{"formula": "MgSc6Te8", "sg": "Fm-3m", "xc": "r2SCAN+rVV10", "Fermi-level DOS including spin-orbit effects [per eV per atom]": 0.41}
{"formula": "KReF6", "sg": "R-3m", "xc": "DFT (r2SCAN)", "mean Bader charge on potassium atoms [e]": 0.93, "mean Bader charge on rhenium atoms [e]": 2.92, "mean Bader charge on fluorine atoms [e]": -0.64}
{"formula": "Al8Ta6O27F", "sg": "P1", "xc": "DFT (r2SCAN)", "energy above the hull (EAH) [meV/atom]": 41, "atomisation energy per atom [eV/atom]": 6.83, "density [g/cm^3]": 6.81, "formation energy with SOC [eV/atom]": -3.159, "atomisation energy per atom including spin-orbit effects [eV/atom]": 6.76}
{"formula": "magnesium ferrite", "sg": "Cmcm", "xc": "r2SCAN+U", "a-axis electron effective mass [m₀]": 1.0, "electron effective mass me* along the c direction [m₀]": 33, "b-axis electron effective mass [m₀]": 38}
{"formula": "Ta12O29", "sg": "C2/m", "xc": "DFT (r2SCAN)", "⟨V_Bader⟩(Ta) [Å^3]": 9.8, "⟨V_Bader⟩(O) [Å^3]": 15.1}
{"formula": "K2AgPbF6", "sg": "P21/c", "xc": "hybrid DFT (HSE06)", "calculated energy band gap [eV]": 0.00}
{"formula": "RbC2N3", "sg": "P21/c", "xc": "DFT (r2SCAN)", "⟨V_Bader⟩(Rb) [Å^3]": 27.3, "⟨V_Bader⟩(C) [Å^3]": 6.4, "⟨V_Bader⟩(N) [Å^3]": 18.8}
{"formula": "Pt2HfGa", "sg": "Fm-3m", "xc": "DFT (r2SCAN)", "closest Pt–Ga contact distance [Å]": 2.78, "closest Pt–Hf contact distance [Å]": 2.78}
{"formula": "SrRhIrSi2", "sg": "I-4m2", "xc": "DFT (r2SCAN)", "per-atom electron population of the occupied Rh(4d) states": 8.5, "occupied Rh 4d band centre relative to EF [eV]": -3.40, "per-atom electron population of the occupied Ir(5d) states": 8.2, "occupied Ir 5d band centre relative to EF [eV]": -3.62, "per-atom electron population of the occupied Si(3p) states": 2.9, "occupied Si 3p band centre relative to EF [eV]": -3.86}
{"formula": "PbCoBr4", "sg": "Cmcm", "xc": "r2SCAN+U+rVV10", "enthalpy of formation [eV/atom]": -0.79}
{"formula": "Y2Ru", "sg": "P-62m", "xc": "DFT (r2SCAN)", "real part of the dielectric function at 633 nm": 4.3, "dielectric loss factor ε″ at 633 nm wavelength": 24}
{"formula": "Y2ScB6", "sg": "Pbam", "xc": "DFT (r2SCAN)", "mean imaginary dielectric constant ε₂ due to interband transitions at wavelengths of 800 to 2500 nm": 18}
{"formula": "Ca3Zn4Ga4", "sg": "Immm", "xc": "DFT (r2SCAN)", "C44 [GPa]": 44.0, "C55 [GPa]": 37.7, "C66 [GPa]": 35.3}
{"formula": "VMo2Cr6", "sg": "C2/m", "xc": "DFT (r2SCAN)", "max. atomic-sphere spin moment ms [μ_B]": 2.35}
{"formula": "Y2CrO6", "sg": "I-42m", "xc": "r2SCAN shifted to the HSE06 gap", "zero-frequency electronic refractive index": 2.09, "electronic part of the relative permittivity (εel)": 4.38, "index of refraction at 589 nm": 2.17, "Δn (long-wavelength limit)": 0.022, "optical birefringence at 589 nm": 0.028, "Abbe number Vd": 18}
{"formula": "Ni12PtGe3", "sg": "P4/mmm", "xc": "DFT (r2SCAN)", "enthalpy of formation [eV/atom]": -0.17}
{"formula": "Ca2FeTaO6", "sg": "P21/m", "xc": "r2SCAN+U", "incompressibility [GPa]": 173}
{"formula": "Ag2Te2Se5", "sg": "Ima2", "xc": "r2SCAN+rVV10", "per-atom electron population of the occupied Ag(4d) states": 9.8, "silver 4d band centre (filled states only, valence band top at zero) [eV]": -3.27, "per-atom electron population of the occupied Te(5s) states": 1.9, "tellurium 5s band centre (filled states only, valence band top at zero) [eV]": -12.03, "per-atom electron population of the occupied Te(5p) states": 3.3, "per-atom electron population of the occupied Se(4p) states": 4.5}
{"formula": "Cs3AgCd2F9", "sg": "P-3m1", "xc": "DFT (r2SCAN)", "bulk resistivity times mean free path along the axis where the product is largest [×10⁻¹⁶ Ω m²]": 419, "spin polarization of the current [%]": -100}
{"formula": "C16H6F10N2", "sg": "P-1", "xc": "r2SCAN+SOC", "r2SCAN gap with SOC [eV]": 2.54}
{"formula": "HfIr4Sn6", "sg": "I-42m", "xc": "DFT (r2SCAN)", "bulk resistivity times mean free path along the axis where the product is largest [×10⁻¹⁶ Ω m²]": 36.2}
{"formula": "BEL", "sg": "C2/c", "xc": "r2SCAN+SOC", "VB spin splitting [meV]": 0.00, "k-linear spin-splitting coefficient of the valence band [eV Å]": 0.00, "conduction-band spin splitting Δc [meV]": 0.00, "conduction band spin splitting parameter αc [eV Å]": 0.00}
{"formula": "SrHfGeO5", "sg": "C2/c", "xc": "DFT (r2SCAN)", "ΔE(VB1–VB2) [eV]": 0.11}
{"formula": "CsK(SH)2", "sg": "Pm", "xc": "r2SCAN+rVV10 shifted to the HSE06 gap", "zero-frequency electronic refractive index": 1.70, "electronic part of the relative permittivity (εel)": 2.89, "index of refraction at 589 nm": 1.74, "Δn (long-wavelength limit)": 0.007, "optical birefringence at 589 nm": 0.015, "Abbe number Vd": 27}
{"formula": "Cu2Au3Al", "sg": "Cmmm", "xc": "DFT (r2SCAN)", "PDOS(EF) of copper 3d orbitals per eV per atom of Cu": 0.10, "PDOS(EF) of gold 5d orbitals per eV per atom of Au": 0.078, "PDOS(EF) of aluminum 3p orbitals per eV per atom of Al": 0.32}
{"formula": "LaAu3Si2", "sg": "C2/m", "xc": "DFT (r2SCAN)", "per-atom electron population of the occupied La(5d) states": 2.2, "occupied La 5d band centre relative to EF [eV]": -2.84, "per-atom electron population of the occupied La(4f) states": 0.2, "occupied La 4f band centre relative to EF [eV]": -2.17, "per-atom electron population of the occupied Au(5d) states": 9.6, "occupied Au 5d band centre relative to EF [eV]": -5.12}
{"formula": "C16H14BrCuN2O", "sg": "P-1", "xc": "hybrid DFT (HSE06)", "calculated minimum direct band gap [eV]": 1.60, "calculated E_gap with SO coupling [eV]": 1.56}
{"formula": "La21V8C12Bi7", "sg": "Fm-3m", "xc": "DFT (r2SCAN)", "Fermi-level DOS including spin-orbit effects [per eV per atom]": 0.30}
{"formula": "LaPd2Si2", "sg": "P4/nmm", "xc": "DFT (r2SCAN)", "absorptive part of the interband relative permittivity at 3 eV": 7.7, "absorptive part of the interband relative permittivity at 5 eV": 7.1}
{"formula": "C12H14N2O2S4", "sg": "P21/c", "xc": "r2SCAN+rVV10 shifted to the HSE06 gap", "zero-frequency electronic refractive index": 2.07, "electronic part of the relative permittivity (εel)": 4.28, "index of refraction at 589 nm": 2.88, "Δn (long-wavelength limit)": 0.846, "optical birefringence at 589 nm": 2.486, "direct absorption edge (α = 1 μm⁻¹) [eV]": 2.05}
{"formula": "Sc3FeCo2", "sg": "P4/mmm", "xc": "DFT (r2SCAN)", "plasma energy ħω_p [eV]": 4.63, "r.m.s. Fermi speed [×10⁵ m/s]": 4.76, "ρ0 × λ [×10⁻¹⁶ Ω m²]": 12.6, "smallest principal plasma frequency [eV]": 4.24, "ħω_p (max) [eV]": 4.82, "resistivity–mean free path product along the best axis [×10⁻¹⁶ Ω m²]": 11.0}
{"formula": "SrLa2WO7", "sg": "P21/c", "xc": "DFT (r2SCAN)", "mean Bader charge on strontium atoms [e]": 1.64, "mean Bader charge on lanthanum atoms [e]": 2.17, "mean Bader charge on tungsten atoms [e]": 3.09, "mean Bader charge on oxygen atoms [e]": -1.30}